Relaxed structures from a DFT study of an O vacancy near the interface of HfSiO4 on Si(001)

They can include metastable forms and reference structures, such as a clean host or a free molecule. Learned potentials proposed many of the starting structures, and made any amorphous part.

A periodic cell (H4Hf19O87Si123), relaxed in HSE06:
233
Lattice="10.8885 0 0 0 10.8885 0 -1.2979 0.0441 32.6726" pbc="T T T"
O 1.196 3.94 0.1
O 3.597 6.82 0.1
O 9.251 1.429 0.165
Si 4.826 5.775 0.447
Si 0.249 5.23 0.475
Si 5.624 10.249 0.464
Si 8.11 2.502 0.639
Si 7.427 8.659 0.649
Si 10.352 0.347 0.709
Si 2.551 7.928 0.736
Si 2.276 2.89 0.769
Si 9.327 4.185 1.743
Si 6.483 1.242 1.773
Si 6.45 6.875 1.806
Si 3.845 4.156 1.916
Si 3.843 9.53 1.868
Si 9.186 9.576 1.903
Si 1.041 1.415 2.063
Si 1.103 6.733 2.073
Si 7.888 5.492 3.097
Si 5.192 2.688 3.157
Si 10.556 8.177 3.234
Si 2.469 10.887 3.241
Si 7.853 0.033 3.291
Si 10.577 2.851 3.3
Si 5.124 8.152 3.29
Si 2.506 5.434 3.394
Si 6.563 4.089 4.502
Si 3.808 1.389 4.582
Si 9.223 1.43 4.609
Si 9.19 6.819 4.572
Si 1.081 9.528 4.576
Si 6.499 9.535 4.627
Si 1.08 4.106 4.691
Si 3.822 6.831 4.705
Si 10.613 0.036 5.918
Si 5.218 5.43 5.943
Si 5.145 0.027 5.963
Si 2.444 2.712 5.984
Si 7.876 2.773 5.957
Si 10.575 5.493 5.964
Si 2.423 8.201 5.99
Si 7.863 8.171 5.968
Si 1.074 1.358 7.335
Si 6.517 1.396 7.301
Si 3.823 4.096 7.298
Si 9.238 4.117 7.334
Si 1.053 6.84 7.322
Si 6.53 6.8 7.346
Si 3.788 9.563 7.343
Si 9.252 9.555 7.279
Si 7.884 0.017 8.634
Si 2.443 5.468 8.633
Si 2.43 0.019 8.714
Si -0.287 2.74 8.678
Si 5.17 2.75 8.665
Si 7.89 5.458 8.717
Si -0.292 8.208 8.665
Si 5.152 8.179 8.684
Si 3.822 1.402 10.024
Si 9.214 1.37 10.018
Si 1.104 4.113 10.008
Si 3.771 6.817 10.034
Si 9.255 6.851 10.036
Si 6.543 9.548 10.021
Si 6.508 4.093 10.062
Si 1.062 9.531 10.057
Si 5.185 0.036 11.364
Si 7.848 2.697 11.409
Si 2.489 2.783 11.372
Si -0.252 5.486 11.355
Si 5.138 5.473 11.398
Si 2.422 8.167 11.42
Si 7.888 8.188 11.405
Si -0.32 10.899 11.372
Si 1.1 1.388 12.624
Si 9.248 4.113 12.645
Si 6.5 6.831 12.748
Si 3.836 9.56 12.7
Si 6.483 1.351 12.83
Si 3.822 4.123 12.812
Si 1.069 6.801 12.805
Si 9.227 9.555 12.785
Si -0.233 2.766 13.925
Si 2.447 0.046 13.981
Si 7.854 5.395 14.022
Si -0.318 8.17 14.139
Si 5.181 8.252 14.118
Si 5.144 2.745 14.214
Si 2.464 5.479 14.191
Si 7.839 10.853 14.191
Si 9.305 1.437 15.266
Si 1.05 4.052 15.421
Si 9.093 6.818 15.405
Si 1.158 9.562 15.365
Si 3.666 1.385 15.487
Si 6.596 4.066 15.545
Si 3.871 6.879 15.513
Si 6.521 9.49 15.681
Si -0.131 0.184 16.563
Si -0.534 5.288 16.588
Si 5.629 5.874 16.681
Si 8.327 2.935 16.768
Si 2.755 8.536 16.782
Si 4.893 10.798 16.813
Si 2.003 2.44 16.866
Si 7.337 7.528 16.866
O 9.316 4.181 17.194
O 0.897 1.262 17.306
O 3.837 9.653 17.504
H 9.998 10.321 17.591
O 0.173 6.12 17.788
O 5.343 0.826 18.101
O 8.185 2.036 18.086
H 5.238 5.517 18.066
O 2.081 8.164 18.224
O 2.343 2.973 18.352
O 7.68 7.485 18.473
Hf 0.647 7.212 19.288
O 3.153 0.672 19.624
Si 4.78 1.027 19.599
O -0.346 0.449 19.825
O 9.938 8.509 19.795
Hf 3.222 9.462 19.921
Hf 8.832 1.789 19.956
Hf 1.488 2.155 19.994
O -0.161 3.279 20.096
O 4.149 7.756 20.06
O 5.082 2.474 20.218
O 4.343 5.073 20.248
O 7.503 0.429 20.309
O 1.957 6.276 20.336
O 1.278 9.258 20.27
O 8.309 3.68 20.426
Hf 8.227 7.269 20.359
Si -0.235 9.847 20.489
O 5.201 10.561 20.465
Si 9.683 4.552 20.598
Si 3.531 6.399 20.728
Si 4.242 3.646 21.003
O 2.698 3.214 21.085
O 7.598 8.99 21.237
Si 6.637 10.381 21.422
O 7.025 6.25 21.654
O 1.379 0.977 21.882
O 3.165 9.788 22.046
O 9.325 1.657 22.109
O -0.596 9.898 22.055
O 9.977 4.75 22.227
O 3.648 6.616 22.302
O 9.295 7.352 22.294
O 4.905 3.897 22.495
O 5.746 9.245 22.588
Si 2.655 0.323 22.708
O 6.922 0.554 22.665
O 3.82 1.377 22.921
Si 8.017 1.667 23.122
Si 9.679 6.028 23.167
Hf 7.359 8.01 23.176
Hf -0.192 0.404 23.3
Hf 6.567 5.042 23.326
Hf 4.156 8.208 23.345
O 7.322 3.101 23.37
O 5.756 6.979 23.905
O 8.271 5.902 24.014
O 2.103 8.001 24.027
O 0.054 6.206 24.135
O 1.84 10.912 24.087
Hf 4.574 2.697 24.197
O 8.905 1 24.353
O 7.873 9.129 24.647
Si 1.339 6.829 24.866
O -0.236 10.042 24.948
O 5.655 1.312 25.026
O 5.633 4.395 25.163
O 2.425 5.674 25.22
O 3.969 9.231 25.182
O 3.018 3.136 25.327
Hf 1.732 9.445 25.714
Hf 8.86 10.323 25.795
Si 2.526 4.4 26.211
O 0.943 7.693 26.174
Si 5.904 1.105 26.584
Si 4.513 9.288 26.711
O 7.437 0.676 26.916
O 1.076 4.271 26.943
O -1.067 1.176 26.965
O 5.633 8.18 27.081
O 5.051 10.747 27.099
Hf 5.712 4.434 27.212
O 1.195 10.646 27.203
O 5.637 2.507 27.302
O 3.592 4.621 27.445
O 8.975 9.183 27.413
O 3.146 9.118 27.538
O 7.626 4.726 27.741
Si 0.202 0.777 27.827
O 1.12 2.014 28.412
O 5.182 6.149 28.65
Si 5.787 7.658 28.632
Hf 8.402 1.097 28.677
Hf 0.594 4.096 28.784
O 9.564 3.211 28.884
Si 8.469 8.897 28.91
Si 8.643 4.598 28.989
O 7.371 7.694 29.001
O 3.522 0.845 29.088
O -0.925 5.606 29.071
O -0.593 0.299 29.19
O 7.842 10.271 29.475
Si 2.294 1.696 29.594
O 5.253 3.817 29.558
O 4.891 8.564 29.601
Hf 3.677 5.043 29.711
O 1.611 5.715 29.65
Hf 3.341 9.781 29.689
O 7.174 2.08 29.783
O -1.095 8.505 29.83
O 2.399 3.309 29.894
O 1.604 8.787 29.939
O 7.724 4.551 30.331
Si 6.552 3.4 30.434
Hf 0.167 7.013 30.41
O 1.561 0.675 30.625
Hf 0.181 10.101 30.753
O 3.964 5.387 31.601
O 3.844 10.262 31.588
O -0.946 6.096 31.741
O 6.128 3.188 31.969
H 6.558 8.301 31.955
O 0.408 8.42 32.067
O -1.043 10.781 32.074
H 1.674 2.235 32.343

A periodic cell (H8Hf38O175Si246, charge +2), relaxed in HSE06:
467
Lattice="10.8885 10.8885 0 -10.8885 10.8885 0 -1.2979 0.0441 32.6726" pbc="T T T"
O 3.587 6.805 0.034
O 1.182 3.939 0.077
O -1.67 12.316 0.09
O 9.24 12.342 0.136
O 1.18 14.847 0.064
O 3.56 17.723 0.075
Si 4.818 5.767 0.433
Si 4.793 16.68 0.438
Si 0.235 5.222 0.489
Si -5.261 10.274 0.531
Si 5.627 10.268 0.452
Si -2.829 13.378 0.549
Si 0.213 16.115 0.471
Si 7.421 8.676 0.627
Si 8.098 13.409 0.642
Si 2.565 7.92 0.725
Si -3.475 8.673 0.659
Si -0.566 11.246 0.669
Si 10.338 11.272 0.725
Si 2.259 13.795 0.739
Si 2.255 2.881 0.752
Si 2.522 18.817 0.755
Si -1.574 4.195 1.75
Si -1.613 15.067 1.68
Si -4.46 6.885 1.794
Si 6.439 6.89 1.779
Si 3.845 9.536 1.844
Si 6.481 12.145 1.767
Si -4.401 12.154 1.787
Si 3.833 4.148 1.892
Si -7.067 9.533 1.88
Si -1.707 9.592 1.889
Si 9.176 9.593 1.888
Si 3.825 15.053 1.897
Si 1.02 12.313 2.017
Si 1.026 1.438 2.081
Si 1.108 6.736 2.062
Si 1.079 17.611 2.076
Si -3.016 5.511 3.093
Si 5.183 13.593 3.143
Si -3.013 16.388 3.071
Si -0.33 8.194 3.216
Si -8.433 10.899 3.25
Si 2.456 10.9 3.206
Si -5.7 13.593 3.159
Si -0.343 19.082 3.225
Si -0.319 2.878 3.314
Si -5.776 8.157 3.294
Si 5.124 8.166 3.275
Si -3.027 10.938 3.291
Si 7.849 10.936 3.284
Si -0.338 13.747 3.256
Si 2.509 5.437 3.382
Si 2.497 16.325 3.39
Si -4.328 14.995 4.491
Si 6.552 14.991 4.489
Si -1.701 6.842 4.556
Si 1.079 9.546 4.553
Si 6.495 9.55 4.614
Si -4.392 9.55 4.616
Si -7.083 12.29 4.579
Si -1.663 12.335 4.602
Si 3.795 12.289 4.555
Si 9.214 12.334 4.605
Si -1.708 17.717 4.553
Si 1.069 20.425 4.576
Si 1.081 4.131 4.695
Si 3.823 6.843 4.685
Si 1.059 14.996 4.665
Si 3.811 17.724 4.704
Si -0.27 10.94 5.908
Si 5.136 10.935 5.943
Si 10.607 10.94 5.914
Si -3.011 13.682 5.949
Si 7.865 13.681 5.947
Si -5.669 16.338 5.933
Si 5.215 16.328 5.941
Si -0.317 16.395 5.949
Si 2.447 2.731 5.981
Si -0.316 5.524 5.96
Si -3.022 8.191 5.961
Si 2.424 8.222 5.963
Si 7.861 8.184 5.955
Si -5.741 10.932 5.96
Si 2.435 13.611 5.966
Si 2.417 19.101 5.988
Si 1.073 1.375 7.322
Si -1.658 4.139 7.315
Si -4.355 6.816 7.333
Si 1.058 6.877 7.305
Si -7.1 9.577 7.333
Si -1.63 9.576 7.271
Si 3.781 9.583 7.32
Si 9.247 9.57 7.269
Si -4.366 12.304 7.292
Si 1.076 12.259 7.326
Si 6.505 12.304 7.284
Si -7.06 15.007 7.288
Si -1.649 15.025 7.324
Si 3.818 14.994 7.288
Si -4.36 17.708 7.334
Si 1.05 17.739 7.315
Si 2.446 5.501 8.613
Si -2.992 10.932 8.629
Si 7.875 10.931 8.616
Si 2.447 16.369 8.631
Si -0.291 2.764 8.657
Si -2.996 5.477 8.712
Si -5.731 8.195 8.675
Si -0.277 8.241 8.664
Si 5.146 8.205 8.662
Si -8.456 10.927 8.701
Si 2.433 10.922 8.706
Si -0.281 13.647 8.671
Si -5.705 13.666 8.657
Si 5.17 13.655 8.665
Si -2.995 16.37 8.706
Si -0.291 19.117 8.656
Si -1.674 1.394 9.996
Si 1.097 4.149 9.971
Si -7.105 6.83 10.029
Si 3.774 6.845 10.017
Si -1.611 6.864 10.015
Si -9.819 9.55 10.045
Si -4.331 9.565 10.002
Si 6.528 9.579 9.995
Si -7.062 12.316 9.999
Si -1.665 12.289 10.02
Si 3.819 12.303 10.016
Si 1.111 15.012 10.006
Si -1.636 17.766 10.022
Si -4.374 4.11 10.062
Si 1.068 9.567 10.069
Si -4.366 15.007 10.058
Si -5.689 10.954 11.332
Si -8.406 13.714 11.318
Si -0.247 16.403 11.333
Si -3.016 2.723 11.409
Si -5.742 5.486 11.409
Si -0.244 5.501 11.357
Si -8.452 8.188 11.41
Si -2.968 8.202 11.375
Si 2.424 8.179 11.419
Si -11.21 10.924 11.35
Si 5.181 10.945 11.363
Si -0.307 10.95 11.395
Si -3.016 13.627 11.42
Si 2.497 13.678 11.377
Si -5.739 16.396 11.383
Si -3.014 19.116 11.373
Si -9.787 12.328 12.567
Si -1.61 4.127 12.669
Si -4.328 6.837 12.719
Si -7.022 9.586 12.665
Si 3.826 9.577 12.694
Si 1.096 12.338 12.675
Si -1.618 15.059 12.659
Si -4.384 17.768 12.731
Si 1.079 6.81 12.816
Si -1.646 9.57 12.769
Si -4.397 12.265 12.806
Si 6.494 12.266 12.81
Si -7.082 15.046 12.761
Si 3.822 15.012 12.82
Si 1.075 17.704 12.784
Si -1.676 20.468 12.754
Si -8.43 10.996 13.891
Si -0.191 2.777 13.95
Si -5.628 8.277 14.047
Si 2.437 10.935 13.991
Si -0.192 13.781 13.995
Si -3.006 16.372 14.02
Si -2.997 5.41 14.054
Si -0.319 8.18 14.144
Si 5.171 8.274 14.115
Si -5.771 13.672 14.15
Si -0.333 19.08 14.092
Si 2.479 5.476 14.202
Si -3.035 10.871 14.161
Si 7.843 10.888 14.175
Si 5.183 13.651 14.221
Si 2.457 16.377 14.185
Si -9.732 9.607 15.211
Si -1.59 12.382 15.197
Si -1.567 1.445 15.265
Si -6.942 6.881 15.366
Si 1.14 9.558 15.392
Si -7.215 12.302 15.426
Si 3.686 12.282 15.445
Si -4.356 15.045 15.439
Si 1.112 4.038 15.477
Si -1.755 6.829 15.452
Si 3.872 6.894 15.522
Si -1.767 17.768 15.461
Si -4.25 4.073 15.586
Si 1.054 15.077 15.588
Si -4.329 9.503 15.662
Si 6.518 9.52 15.653
Si -8.12 8.527 16.505
Si -10.999 11.041 16.514
Si -0.128 11.15 16.501
Si -0.442 5.319 16.626
Si -2.694 13.873 16.609
Si -5.258 5.901 16.662
Si -6.047 10.762 16.708
Si -5.234 16.822 16.698
Si -2.466 2.964 16.806
Si 2.735 8.513 16.82
Si 4.883 10.795 16.788
Si 2.087 13.355 16.848
Si -0.638 16.247 16.812
Si -3.535 7.541 16.89
Si -8.838 13.256 16.919
Si -3.536 18.51 16.894
O -1.702 15.063 17.143
O -7.115 9.619 17.247
O 0.935 12.199 17.223
O -1.486 4.216 17.254
O -9.994 12.12 17.268
O 3.847 9.63 17.521
H -0.951 10.504 17.563
H -0.831 21.174 17.579
O 1.889 18.739 17.675
O 0.364 6.147 17.78
H -5.711 5.564 18.035
O -5.679 11.677 18.05
O -2.95 13.02 17.957
O -2.516 2.038 18.13
O 5.38 11.698 18.072
H -5.618 16.407 18.073
O -0.365 16.992 18.246
O 2.156 8.137 18.33
O 2.59 13.722 18.333
O -3.213 7.487 18.517
O -8.442 13.588 18.475
O -3.205 18.578 18.532
Hf 0.88 18.19 19.158
Hf 0.684 7.085 19.434
Hf -1.683 12.674 19.412
O 3.2 11.422 19.592
Si -6.081 11.859 19.573
Si 4.803 11.867 19.561
O -0.07 13.812 19.557
O -0.05 11.206 19.688
O -0.918 8.464 19.817
Hf 3.211 9.36 19.83
Hf 1.582 12.926 19.914
O -0.737 19.392 19.928
Hf -1.895 1.682 19.964
O -6.884 7.644 19.958
O -2.724 11.027 19.971
O -10.92 11.274 19.969
O -7.584 11.35 19.987
O -0.987 5.82 20.107
O 1.956 16.881 20.055
Hf -9.269 12.857 20.156
O -5.703 13.272 20.249
O 5.093 13.286 20.245
O 0.031 3.213 20.316
O 4.219 7.72 20.253
O -9.258 9.124 20.318
O 7.552 11.378 20.32
O 4.428 15.885 20.31
Hf -2.594 7.193 20.365
O 1.317 9.055 20.432
O 5.273 10.541 20.436
O -5.325 10.574 20.371
O -6.42 15.863 20.367
Hf -2.628 18.437 20.395
O -2.431 3.557 20.504
O 2.086 6.227 20.543
Si -0.163 9.797 20.473
Si 3.446 17.139 20.608
Si 0.139 20.644 20.614
Si -1.07 4.329 20.838
Si 3.672 6.314 20.848
Hf -7.122 9.385 20.803
O -2.471 13.777 20.827
Si -3.763 10.46 20.986
Si 4.25 14.448 21.038
O 2.711 14.047 21.117
Si -6.532 14.409 21.078
O -3.46 8.893 21.248
O -8.051 13.972 21.219
O 7.716 9.161 21.311
Si 6.64 10.488 21.435
O -3.991 17.412 21.608
O -3.864 6.186 21.7
O 1.456 11.726 21.828
O 3.232 9.76 22.034
O -0.702 10.042 21.974
O -1.465 1.547 22.148
O -9.421 11.948 22.227
O 3.291 17.402 22.191
O -0.29 20.704 22.163
Si -1.823 14.074 22.251
O -1.632 18.231 22.348
O -0.95 4.752 22.404
O -1.706 7.386 22.36
O -5.731 8.673 22.377
O -3.868 11.313 22.359
O -1.371 15.608 22.404
O 4.07 6.43 22.452
O 4.929 14.687 22.546
O 5.788 9.343 22.572
O -7.865 9.818 22.599
O -5.872 14.653 22.603
Si 2.703 11.173 22.684
O 6.95 11.522 22.684
O -0.652 13.074 22.673
O 3.872 12.202 22.935
Hf -3.844 7.893 23.1
Si 8.114 12.548 23.148
Si -8.236 11.296 23.169
Hf -4.883 16.477 23.206
Si -1.309 6.095 23.262
Hf 4.113 8.368 23.316
Hf -0.087 11.27 23.324
O -3.106 13.773 23.285
Si -1.504 16.925 23.312
Hf -3.498 19.096 23.263
O -3.384 3.119 23.394
Hf -4.305 4.901 23.384
Hf -11.042 11.242 23.441
O -6.971 12.231 23.363
Hf -7.035 7.746 23.584
Si -3.367 12.202 23.591
O -5.304 6.73 23.991
O 2.135 7.951 23.967
O -2.985 16.977 24.014
O -2.708 5.939 24.1
O 5.706 7.33 24.093
O 1.891 10.86 24.082
O 1.751 18.804 24.095
O -0.027 6.313 24.192
O -2.073 11.544 24.262
Hf 4.487 13.54 24.255
O -1.938 1.015 24.417
O -0.279 16.999 24.353
O -9.113 11.04 24.507
Hf -6.292 13.731 24.46
O -3.233 9.04 24.573
O 7.781 9.308 24.742
O -4.621 12.258 24.671
Si 1.322 6.847 24.857
O -0.212 9.896 24.952
Si 1.067 17.633 24.987
O -0.302 20.823 25.043
O 5.611 12.188 25.082
O -5.371 15.517 25.108
O 2.356 5.644 25.18
O 3.99 9.284 25.161
O 5.623 15.157 25.191
O 2.275 16.534 25.174
O -7.158 8.864 25.334
O 2.907 14.002 25.332
O -7.979 14.055 25.349
Hf 1.785 9.443 25.736
Hf -2.012 10.026 25.746
Hf -9.292 9.335 25.893
Hf 8.851 10.401 25.923
Si 2.423 4.431 26.236
O 1.015 7.692 26.191
Si 2.44 15.277 26.207
Si -4.875 11.943 26.295
O -5.998 10.847 26.404
O 0.831 18.448 26.364
Si 5.869 12.003 26.643
O -5.47 13.406 26.63
Si -6.442 9.318 26.708
Si 4.536 9.268 26.705
O -3.507 11.427 26.902
O -1.124 11.919 26.897
O 0.996 15.167 26.947
O -1.079 1.174 27.044
O 0.995 4.296 26.983
O 7.422 11.668 26.988
O 5.618 8.123 27.072
O 1.235 10.693 27.145
O 5.11 10.691 27.15
O -5.218 8.413 27.222
Hf -5.247 15.388 27.212
Hf -5.225 4.411 27.255
O 3.53 4.657 27.427
O -1.964 8.984 27.408
O -9.908 10.418 27.434
O 5.507 13.378 27.364
O 3.53 15.531 27.404
O 3.145 9.109 27.49
O -1.98 20.084 27.477
O -7.713 9.299 27.669
O -3.329 15.516 27.685
O -3.3 4.691 27.77
Si 0.177 11.639 27.775
Si -10.741 11.627 27.946
O -9.731 12.856 28.367
O 1.052 12.897 28.384
O -5.796 6.204 28.571
Si 5.766 7.641 28.639
Hf -2.488 11.891 28.637
O -5.705 17.002 28.635
Si -5.154 7.693 28.71
Hf 0.554 4.057 28.829
Hf 8.347 12.026 28.78
O -1.384 14.019 28.835
Hf 0.533 14.97 28.79
O -1.364 3.195 28.942
Si -2.443 8.793 28.936
Si -2.298 15.407 28.948
Si -2.276 4.598 29.019
O -7.259 11.735 29.05
O 3.476 11.734 29.035
O -3.551 18.579 29.043
Si -2.47 19.801 28.977
O -0.938 5.581 29.085
O -3.57 7.629 29.087
O -0.594 11.116 29.132
O -1.007 16.429 29.055
O -11.548 11.291 29.335
O -5.683 14.623 29.342
O -3.054 10.199 29.438
O 7.788 10.285 29.536
Si -8.525 12.546 29.527
O 4.839 8.524 29.588
Si 2.253 12.585 29.554
O -3.837 12.897 29.563
O 5.224 14.785 29.552
O 1.54 16.595 29.646
Hf 3.626 5.018 29.716
O 1.604 5.671 29.664
O -6.056 8.527 29.728
Hf 3.331 9.797 29.7
Hf 3.605 15.971 29.7
O -1.103 8.46 29.842
Hf -7.577 9.804 29.808
O 7.086 13.008 29.825
O 2.362 14.201 29.844
O 1.607 8.791 29.921
O -8.479 14.157 29.872
O -1.121 19.416 29.863
O -9.291 8.738 30.018
Si -4.424 14.188 30.304
O -3.253 15.338 30.26
O -3.194 4.582 30.358
Hf 0.134 17.908 30.449
Si -4.393 3.46 30.468
Hf 0.17 6.999 30.451
O -9.238 11.46 30.515
O 1.534 11.569 30.598
Hf -10.721 10.084 30.791
Hf 0.175 10.091 30.75
O 3.972 5.342 31.58
O -7.027 10.334 31.649
O 3.844 10.289 31.565
O 3.912 16.297 31.575
O -0.957 6.095 31.749
O -1.008 16.982 31.729
O -4.853 13.947 31.828
H 6.551 8.326 31.929
H -4.364 8.343 31.952
O -1.084 10.788 32.019
O 6.078 14.13 31.998
O 0.408 8.426 32.059
O -11.886 10.827 32.115
O 0.337 19.3 32.1
H -9.268 13.099 32.309
H 1.662 13.155 32.305
